Formula & Symmetry & Case & Theory & Remark & Total spin moment per cell [μ_B] & Largest on-site spin moment [μ_B] \\
\hline
tetragonal Al$_2$Ru & I4/mmm & Nb dopant on an Al site (Nb$_{\mathrm{Al}}$), 1 out of 18 & Hartree-Fock & - & 2 & 1.344 \\
rhombohedral Mg$_3$Se$_7$Zn$_4$ & R3m & As dopant on a Se site (As$_{\mathrm{Se}}$) (site 7 of 7), 1 out of 21 & r²SCAN & - & 1 & 0.421 \\
trigonal MnO$_6$RaTe & P312 & neutral Ar at an interstitial site (Ar$_{\mathrm{i}}$), 27-atom host supercell & r²SCAN & - & 9 & 2.618 \\
RbCrCl3 & C2/c & neutral Cl vacancy (site 3 of 3), 40-atom cell & DFT-LDA & not the ground state & 33 & 4.202 \\
monoclinic Cd$_4$SSe$_7$Zn$_4$ & Pm & Tl dopant on a Cd site (Tl$_{\mathrm{Cd}}$) (site 4 of 4), 1 out of 8 & r2SCAN+D4 & doubtful & 0.333 & 0.067 \\
trigonal CeLi$_2$N$_2$ & P$\bar{3}$m1 & C dopant on a N site (C$_{\mathrm{N}}$), 1 out of 12 & r²SCAN & - & 1 & 0.307 \\
monoclinic CaO$_5$TeZn & C2/c & neutral Zn-site vacancy (V$_{\mathrm{Zn}}$), 32-atom host supercell & GGA-PBEsol & - & 2 & 0.247 \\
tetragonal CsMg$_2$NaSb$_2$ & P4mm & Sn dopant on a Sb site (Sn$_{\mathrm{Sb}}$) (site 2 of 2), 1 out of 8 & GGA-PBEsol & doubtful & 0.293 & 0.068 \\
beta-selenious anhydride & Pmc2$_1$ & Fe dopant on a Se site (Fe$_{\mathrm{Se}}$) (site 1 of 2), 12.5% Fe-doped & r2SCAN+rVV10 & - & 4 & 3.402 \\
zincblende magnesium selenide & - & Rh dopant on a Mg site (Rh$_{\mathrm{Mg}}$), 1 out of 27 & GGA-PBEsol & - & 3 & 1.512 \\
monoclinic Al$_5$As$_5$In$_2$P$_2$ & Cm & neutral As-site vacancy (V$_{\mathrm{As}}$) (site 4 of 5), 42-atom host supercell & SOGGA & doubtful & 0.496 & 0.033 \\
orthorhombic O$_6$Pd$_3$Zn & Cmmm & neutral Pd-site vacancy (V$_{\mathrm{Pd}}$) (4-fold site), 40-atom host supercell & GGA-PBEsol & doubtful: the moment doesn't fit the electron count, so bands are partly filled on this k-mesh & 1.893 & 0.240 \\
stannite-type Cu$_2$GeHgS$_4$ & - & P dopant on a Hg site (P$_{\mathrm{Hg}}$), 1 out of 4 & DFT-LDA & doubtful & 0.179 & 0.089 \\
hexagonal GaO$_3$Y & P6$_3$cm & Ba dopant on an Y site (Ba$_{\mathrm{Y}}$) (site 1 of 2), 1 out of 6 & GGA-PBEsol & - & 1 & 0.205 \\
hexagonal AlGd$_3$MgS$_7$ & P6$_3$ & neutral antisite Mg on the Gd sublattice (Mg$_{\mathrm{Gd}}$), 24-atom host supercell & r²SCAN & - & 34.07 & 7.013 \\
rutile tin(IV) oxide & P4$_2$/mnm & As dopant on an O site (As$_{\mathrm{O}}$), 3.12% As-doped & AM05 & - & 0.926 & 0.366 \\